Calculated properties

LiH (R3m), -4.5% biaxial strain in the (0001) plane, other dimensions held | BEEF-vdW | elastic strain energy: 13.47 meV/atom | avg. in-plane stress (+ = tension): -6.048 GPa
B11 TiAg (P4/nmm), +2.4% uniaxial strain along [110] | EAM (force field) | elastic strain energy: 1.334 meV/atom | uniaxial stress (+ tensile, − compressive): 1.044 GPa
Rb2CaCl2I2 (I4/mmm), +2% biaxial strain in the (001) plane, other dimensions held | PET-MAD-S 1.6 (machine-learned potential) | elastic strain energy: 4.542 meV/atom | avg. in-plane stress (+ = tension): 0.892 GPa
Zn3CoN (P4/mmm), -1% uniaxial strain along [001] | SevenNet-0 (machine-learned potential) | elastic strain energy: 0.616 meV/atom | uniaxial stress (+ tensile, − compressive): -1.582 GPa